Simulation summary

| Compound | Symmetry | System | Method | Remark | Result |
|---|---|---|---|---|---|
| CuSbSr | P6₃/mmc | Sr_Cu defect | HSE | - | (+/0) charge transition level above the VBM 0.37 eV; (+/0) charge transition level below the CBM 0.03 eV |
| Li₁₄O₁₄Pb₃Rb₂ | Immm | V_Li defect, Wyckoff 16o, x = 0.23, y = 0.34, z = 0.13 | r2SCAN with HSE06 band edges | further charges may be stable | (0/-) charge transition level above the VBM 1.37 eV; (0/-) charge transition level below the CBM 2.06 eV |
| AsFHg₂O₄ | C2/c | Oᵢ defect | HSE | - | (+/0) charge transition level above the VBM 0.98 eV; (+/0) charge transition level below the CBM 1.23 eV; (0/2-) charge transition level above the VBM 2.02 eV; (0/2-) charge transition level below the CBM 0.18 eV |
| C-type yttria | - | V_O defect | PBE0 | at or just beyond a band edge in HSE06 | (-/2-) charge transition level above the VBM 6.26 eV; (-/2-) charge transition level below the CBM 0.12 eV |
| monoclinic RbTaO3 | C2/m | O vacancy, site 4i at 0.12 0 0.45 | HSE | - | (2+/+) charge transition level above the VBM 3.84 eV; (2+/+) charge transition level below the CBM 1.30 eV; (+/0) charge transition level above the VBM 4.11 eV; (+/0) charge transition level below the CBM 1.02 eV |
| strontium stannate (SrSnO₃) | Imma | Oᵢ defect | HSE | The perfect crystal gains by a distortion that a defect or a carrier set off in another calculation, so it is probably unstable at 0 K, and these numbers are for the undistorted form | (+/0) charge transition level above the VBM 0.92 eV; (+/0) charge transition level below the CBM 2.55 eV; (0/2-) charge transition level above the VBM 2.87 eV; (0/2-) charge transition level below the CBM 0.60 eV |
| ordered Cd₀.₅Zn₀.₅Te | Cm | Te_Zn defect, at (0.75, 0, 0.42), Wyckoff 2a | DD-RSH-CAM | - | (2+/+) charge transition level above the VBM 0.21 eV; (2+/+) charge transition level below the CBM 2.08 eV; (+/0) charge transition level above the VBM 0.59 eV; (+/0) charge transition level below the CBM 1.69 eV; (0/-) charge transition level above the VBM 1.26 eV; (0/-) charge transition level below the CBM 1.03 eV |
| AuCuSe₄ | P2₁/m | Br_Se defect, Wyckoff position 2e at (0.65, 0.25, 0.07) | r2SCAN with HSE06 band edges | further charges may be stable | (+/0) charge transition level above the VBM 0.47 eV; (+/0) charge transition level below the CBM 0.02 eV |
| chalcopyrite CdSnP2 | I-42d | Li on Cd's site | r2SCAN+rVV10 with HSE06 band edges | - | (0/-) charge transition level above the VBM 0.03 eV; (0/-) charge transition level below the CBM 1.17 eV |
| CdLi₂S₄Sn | Pmn2₁ | Li_Sn defect | HSE | - | (3+/+) charge transition level above the VBM 1.11 eV; (3+/+) charge transition level below the CBM 1.95 eV; (+/-) charge transition level above the VBM 1.64 eV; (+/-) charge transition level below the CBM 1.43 eV; (-/3-) charge transition level above the VBM 2.72 eV; (-/3-) charge transition level below the CBM 0.35 eV |
| Ag2ZnO4 | I41/a | O vacancy | HSE | The perfect crystal gains by a distortion that a defect or a carrier set off in another calculation, so it is probably unstable at 0 K, and these numbers are for the undistorted form | (-/2-) charge transition level above the VBM 1.86 eV; (-/2-) charge transition level below the CBM 0.32 eV |
| AsMg₂P₃Si₂ | C2 | Al_Si defect | r2SCAN with HSE06 band edges | - | (0/-) charge transition level above the VBM 0.05 eV; (0/-) charge transition level below the CBM 1.88 eV |
| ordered Ga₀.₇₅Al₀.₂₅N | Cm | Mg_Al defect | DD-RSH-CAM | further charges may be stable | (0/-) charge transition level above the VBM 0.77 eV; (0/-) charge transition level below the CBM 3.50 eV |
| Mg2VN3 | Cmc21 | Al on Mg's site | r2SCAN with HSE06 band edges | further charges may be stable | (+/0) charge transition level above the VBM 2.48 eV; (+/0) charge transition level below the CBM 0.58 eV |
| trilithium heptaphosphide (Li₃P₇) | P2₁2₁2₁ | Si_P defect, at (0.03, 0.94, 0.57), Wyckoff 4a | HSE | further charges may be stable | (0/-) charge transition level above the VBM 0.39 eV; (0/-) charge transition level below the CBM 2.14 eV |
| Ca₂O₄Pd | Pbam | Pdᵢ defect | HSE | - | (2+/+) charge transition level above the VBM 0.62 eV; (2+/+) charge transition level below the CBM 1.82 eV; (+/0) charge transition level above the VBM 1.79 eV; (+/0) charge transition level below the CBM 0.65 eV |